Computed values

GW (G0W0@PBEsol) predicts that F6Na3Sc (Fm-3m, #225) has a computed band gap of 9.45 eV. PBE gives Hf2N5Ti2Zr (I4/mmm, #139) (+0.75% isotropic strain within the (001) plane) a computed band gap of 0.00 eV. TPSS gives Co6Ge6Ti (P6/mmm, #191) (+2% isotropic strain within the (11-20) plane) a computed band gap of 0.00 eV. PBEsol gives AsMgV (C2, #5) (at the lattice parameters of VInAs) a computed band gap of 0.00 eV. SCAN predicts that a 2D form of AuCl (biaxially strained in plane by +1%) has a computed band gap of 2.59 eV. PBEsol gives TaVCo6 (P-6m2) (at 8 GPa) a computed band gap of 0.00 eV. PBEsol predicts that a 2D form of Ge3O9Sb2 (+1.5% in-plane uniaxial strain perpendicular to the shortest lattice vector, other dimensions fixed) has a computed band gap of 4.06 eV. AM05 gives CSiTiV (R3m, #160) a computed band gap of 0.00 eV. r2SCAN predicts that AgCd2FeTe4 (Cm, #8) has a computed band gap of 0.00 eV. PBE0 predicts that Al3BN4 (Pm, #6) has a computed band gap of 6.42 eV. LDA predicts that HfN6Ti2V3 (C2/m, #12) (uniaxial [001] strain of +2%) has a computed band gap of 0.00 eV. PBEsol predicts that PbSeSnTe (P4/mmm, #123) (pressurized to 3 GPa) has a computed band gap of 0.00 eV.